Calculations on the (010) surface plane of MgSr2Sb2 (space group Cmc21, #36) (t_film = 8.8 Å) with HSE yield a mean nearest-neighbour distance of 3.011 angstrom, a vertical distance between the film's topmost and bottommost nuclei of 6.652 angstrom and a shortest interatomic distance of 2.786 angstrom.
With HSE, we obtain for the V_Pb^{0} defect in SnPb2Se2Te (space group P-3m1, #164) (24-atom simulation cell) a calculated widest band gap in the vicinity of the Fermi level of 0.513 eV and a calculated occupied-unoccupied gap of 0.513 eV.
With HSE, we obtain for the (010) surface plane of Al3InP4 (space group Cm, #8) (t_film = 9.8 Å) a mean nearest-neighbour distance of 2.362 angstrom, a vertical distance between the film's topmost and bottommost nuclei of 8.485 angstrom and a shortest interatomic distance of 2.297 angstrom.
With GGA-PBEsol, we obtain for the (100) surface of Ag3CuIn (space group Pnma) (3.5 Å film) a calculated VBM–CBM gap of 0.0 eV.
Calculations on an isolated sheet of AsSeCl (space group C2/m, #12) (2L) with r²SCAN yield an electron affinity (EA) of 4.8 eV.
Calculations on the (110) surface of Y4AgAl3 (space group P4/mmm) (5.0 Å film) with r²SCAN+SOC yield a work function φ of 3.1 eV.
Calculations on the (001) surface plane of Fe4Mo (space group I4/mmm, #139) (t_film = 14.5 Å) with PET-OMat-S (machine-learned potential) yield a specific surface energy of 2.6 J m⁻².
Calculations on the (100) surface of La3Fe2B2N3 (space group I4/mmm) (7.3 Å film) with HSE yield a work function φ of 2.5 eV.
Calculations on the (100) surface plane of GaIn4P2As3 (space group C2, #5) (t_film = 18.7 Å) with r²SCAN+D3(BJ)-ATM yield an ionisation energy of 4.7 eV.
With HSE, we obtain for the (101) surface plane of Co5Fe (space group P4/mmm, #123) (t_film = 14.3 Å) a calculated VBM–CBM gap of 0.0 eV.
Calculations on the (110) surface plane of Al8Cu3Ag2 (space group Cmmm, #65) (t_film = 6.8 Å) with HSE yield a calculated VBM–CBM gap of 0.0 eV.
With SevenNet-0 (machine-learned potential), we obtain for the Sn_Zn defect in ZnAuTi4C2 (space group P-6m2, #187) (1 of 4 replaced) a substitution energy E_sub of -0.8 eV.
With optPBE-vdW, we obtain for the (10-10) surface plane of Co3FeY2 (space group P63/mmc, #194) (t_film = 8.8 Å) (remark: doubtful: it includes the strain energy of another functional's geometry) a specific surface energy of 1.4 J m⁻².
Calculations on CuPt3Co2 (space group P4/mmm, #123) with r²SCAN yield a density of states within about 0.2 eV of the Fermi energy of 0.675 states/eV per atom, a spin polarization around the Fermi energy of -54.17 % and a highest spin magnetic moment among all atomic sites of 2.150 μ_B.
With DFT-LDA, we obtain for the (100) surface plane of NiCaSiGe2 (space group I4mm, #107) (t_film = 6.3 Å) (remark: doubtful: it includes the strain energy of another functional's geometry) a specific surface energy of 1.1 J m⁻².
Calculations on the V_Cd^{0} defect in ZnHgCd2Se4 (space group P-4m2, #115) (32-atom simulation cell) with r²SCAN yield an average displacement of first-nearest-neighbor atoms away from the defect site of -0.208 angstrom and a maximum atomic displacement in the host lattice of 0.234 angstrom.
Calculations on the V_Mo^{0} defect in Al2CuMo (space group P4/mmm, #123) (32-atom simulation cell) with HISS (remark: doubtful) yield a total spin moment per cell of 4.58 μ_B.
Calculations on a neutral Rb vacancy in CsRbPdSe2 (space group Imm2) (35-atom cell) with r²SCAN yield an average displacement of first-nearest-neighbor atoms away from the defect site of -0.029 angstrom and a maximum atomic displacement in the host lattice of 0.454 angstrom.
With GGA-PBEsol, we obtain for CuIr2Zr2Hf (space group C2/m, #12) (remark: doubtful: it relaxed to a cell whose proportions differ from the given one's by over 8%) a formation energy of -0.6 eV per atom.
Calculations on the Ta_Bi^{0} defect in TaBiBa2O6 (space group R-3, #148) (40-atom simulation cell) with GGA-PBEsol (remark: doubtful) yield a total spin moment per cell of 0.500 μ_B and a highest spin magnetic moment among all atomic sites of 0.155 μ_B.
Calculations on the Ag_Mo defect in Al5Mo (space group R-3c, #167) (25% Ag substitution) with OFR2 yield a density of states within about 0.4 eV of the Fermi energy of 0.382 states/eV per atom.
Calculations on the Te_i^{0} defect in Zn4Se3Te (space group I-42m, #121) (32-atom simulation cell) with mBEEF yield a calculated widest band gap in the vicinity of the Fermi level of 1.469 eV and a calculated occupied-unoccupied gap of 1.469 eV.
With r²SCAN, we obtain for the (110) surface plane of CuAgYLa (space group F-43m, #216) (t_film = 7.6 Å) a specific surface energy of 1.0 J m⁻².
With optB88-vdW, we obtain for the (110) surface of Heusler ScPd2Sn (space group Fm-3m) (4.6 Å film) (remark: doubtful: it includes the strain energy of another functional's geometry) a specific surface energy of 1.2 J m⁻².
Calculations on a slab model of the (10-10) surface of dihafnium silicide (~12 Å thick, outermost Hf replaced by Ta) with r²SCAN yield a work function φ of 4.2 eV.
With r²SCAN, we obtain for thallium manganese chloride (space group Pnma, #62) a calculated VBM–CBM gap of 2.7 eV.
Calculations on Mn2PbI6 (space group C2/m, #12) with rVV10 yield a Voigt–Reuss–Hill shear modulus of 8.27 GPa, a VRH Young's modulus of 21.68 GPa, a highest spin magnetic moment among all atomic sites of 4.531 μ_B and an isotropic Poisson ratio (VRH) of 0.310.
Calculations on Ru5Zr4Y (space group P4/mmm, #123) with r²SCAN+D3(BJ) yield a density of states within about 0.4 eV of the Fermi energy of 0.284 states/eV per atom.
Calculations on Cu substituting for Co (site 3 of 3) in Co5Pd (space group P4/mmm) (20% Cu) with GGA-PBEsol yield a density of states within about 0.4 eV of the Fermi energy of 0.933 states/eV per atom, a spin polarization around the Fermi energy of -61.15 %, a total spin moment per cell of 6.937 μ_B and a highest spin magnetic moment among all atomic sites of 1.790 μ_B.
With HSE, we obtain for HgCdSeTe (space group Pmc21, #26) a calculated widest band gap in the vicinity of the Fermi level of 0.700 eV and a calculated occupied-unoccupied gap of 0.700 eV.
Calculations on AgCuCs2O2 (space group Fmmm, #69) with r²SCAN+D3(BJ) yield a formation energy of -1.0 eV per atom.
With PBEsol+SOC, we obtain for the (100) surface plane of CuTbSb2 (space group P4/nmm, #129) (t_film = 4.3 Å) a work function φ of 3.9 eV.